DFT results

Crystal & Space group & System & Functional & Remark & Result \\
\hline
monoclinic HfO2 & - & La replacing Hf neighboring the H interstitial, spin-polarized, total moment 2 μB at charge state +2 and 1 μB at charge state +1 & HISS & the same atoms are lower as another defect & mass-weighted displacement ΔQ between the charge states (+2/+1) 3.65 amu^½ Å; largest displacement of an atom between the charge states (+2/+1) 0.16 Å \\
β-Si3N4 & P63/m, No. 176 & C replacing Si neighboring the H interstitial, total magnetic moment 1 μB for q = -2 and 0 μB for q = -3, metastable configuration at q = -3 & HISS & it has rearranged away from the named sites; one charge is never the lowest (negative U) & mass-weighted displacement ΔQ between the charge states (-2/-3) 2.23 amu^½ Å; largest displacement of an atom between the charge states (-2/-3) 0.33 Å \\